Crystal  Space group  Case  Method  Result
MnPtGa  P63/mmc, no. 194  -1.6% (0001) biaxial strain  TPSS  density of states within about 0.2 eV of the Fermi level 0.546 states/eV per atom; spin polarisation near the Fermi level -33.92 %; largest spin moment on one atom 3.240 μB
LiZr2NiIn  Cmmm  -  DFT-PBE  density of states within about 0.2 eV of the Fermi level 0.854 states/eV per atom
CuInSe2  R3m, no. 160  under uniaxial strain of +2% in the [11-20] direction  DFT-PBEsol  density of states within about 0.2 eV of the Fermi level 0.127 states/eV per atom; energy relative to the unstrained cell 1.653 meV/atom; uniaxial stress, positive in tension 1.131 GPa
ZrNbO4  P4/mmm, no. 123  [001] axis strained by +2.4%, remaining dimensions unchanged  DFT-PBE  density of states within about 0.2 eV of the Fermi level 0.784 states/eV per atom; energy relative to the unstrained cell 9.023 meV/atom; uniaxial stress, positive in tension 11.05 GPa
TiS  P63/mmc, no. 194  -  DFT-r2SCAN  density of states within about 0.2 eV of the Fermi level 0.570 states/eV per atom; mean Fermi velocity 2.776 10⁵ m/s
TiNbCu4  F-43m, no. 216  biaxially strained by +3% in the (001) plane, cell otherwise fixed  DFT-PBE  density of states within about 0.2 eV of the Fermi level 1.783 states/eV per atom
HfMo2CN2  P3m1, no. 156  -  DFT-r2SCAN  density of states within about 0.2 eV of the Fermi level 0.485 states/eV per atom
Ag3Cu3Sn2  Pmm2, no. 25  -1.5% (100) biaxial strain  DFT-PBEsol  density of states within about 0.2 eV of the Fermi level 0.265 states/eV per atom; energy relative to the unstrained cell 3.151 meV/atom; mean in-plane stress, positive in tension -2.038 GPa
Pd4Ni2Ge3  Amm2, no. 38  -  SCAN  density of states within about 0.2 eV of the Fermi level 0.303 states/eV per atom
Pb2NbWO6  P4/mmm, no. 123  pressure: 8 GPa  DFT (LDA)  density of states within about 0.2 eV of the Fermi level 0.326 states/eV per atom
face-centered cubic Ti  -  [110] axis strained by +1.6%, remaining dimensions unchanged  DFT-PBEsol  density of states within about 0.2 eV of the Fermi level 1.685 states/eV per atom; mean Fermi velocity 3.472 10⁵ m/s; energy relative to the unstrained cell 1.065 meV/atom; uniaxial stress, positive in tension 2.827 GPa
ordered Ta0.2Nb0.8N  C2/m, no. 12  -  revPBE  density of states within about 0.2 eV of the Fermi level 0.406 states/eV per atom